We ran HSE06 on r2SCAN geometries on a Ga atom (bonded to 4 O; 3.30 Å from the defect) at interstitial H (charge +1; as a hydroxyl; nearest metals Ga at 2.3 Å, In at 2.6 Å, Ga at 2.7 Å, In at 2.9 Å and In at 2.9 Å) in amorphous In-Ga oxide (In:Ga = 1:5) (remark: such values missed their lab check; a learned potential made the glass; the sign means little, as η is near 1) and found that its gallium-71 quadrupolar coupling C_Q is 18.0 MHz. We ran HSE06 on r2SCAN geometries on a Ga atom (bonded to 5 O; 3.91 Å from the defect) at an O vacancy with one H 3.9 Å away (charge +1; as H on metal; the missing O was bonded to 3 Ga; the metals nearest to the vacant site are Ga at 1.8 Å, Ga at 2.1 Å, Ga at 2.4 Å, Ga at 2.9 Å and Ga at 3.2 Å) in amorphous Ga-Zn-O with Ga:Zn = 5:1 (remark: such values missed their lab check; a learned potential made the glass; the sign means little, as η is near 1) and found that its gallium-71 quadrupolar coupling C_Q is -20.0 MHz. When a Ga atom (bonded to 4 O; 3.67 Å from the defect) at an O vacancy (charge +2; the missing O was bonded to 1 In and 2 Ga; nearest metals In at 2.1 Å, Ga at 2.2 Å, Ga at 2.4 Å, Ga at 3.0 Å and Ga at 3.7 Å) in amorphous In-Ga oxide (In:Ga = 1:2) is calculated with LAK on r2SCAN geometries (remark: such values missed their lab check; a learned potential made the glass; includes a lasting rearrangement of the glass), the gallium-71 quadrupolar coupling C_Q is -13.1 MHz. We ran LAK on r2SCAN geometries on a Ga atom (bonded to 4 O; 2.84 Å from the defect) at interstitial H (charge -1; as H on metal; nearest metals Ga at 1.5 Å, Ga at 2.5 Å, Ga at 2.8 Å, Ga at 3.0 Å and Ga at 3.2 Å) in Ga2O3 with an amorphous structure (remark: such values missed their lab check; a learned potential made the glass; usually not the lowest form at this charge; includes a lasting rearrangement of the glass) and found that its gallium-71 quadrupolar coupling C_Q is 14.1 MHz. We ran HSE06 on r2SCAN geometries on a Ga atom (bonded to 5 O; 3.52 Å from the defect) at an O vacancy (charge +2; the missing O was bonded to 1 In, 2 Ga and 1 Zn; nearest metals Ga at 1.9 Å, Zn at 2.2 Å, In at 2.3 Å, Ga at 2.4 Å and Ga at 3.5 Å) in amorphous InGaZnO_x (In/Ga/Zn molar ratio 1/4/1) (remark: such values missed their lab check; a learned potential made the glass; includes a lasting rearrangement of the glass) and found that its gallium-71 quadrupolar coupling C_Q is 25.2 MHz. We ran HSE06 on r2SCAN geometries on a Ga atom (bonded to 4 O; 3.14 Å from the defect) at an O vacancy holding two H (charge +2; as one H on metal and a hydroxyl; the missing O was bonded to 2 Ga and 1 Zn; nearest metals Zn at 1.7 Å, Ga at 1.8 Å, Ga at 3.1 Å, Ga at 3.3 Å and Ga at 3.3 Å) in amorphous Ga-Zn-O with Ga:Zn = 2:1 (remark: such values missed their lab check; a learned potential made the glass; includes a lasting rearrangement of the glass) and found that its gallium-71 quadrupolar coupling C_Q is 14.9 MHz.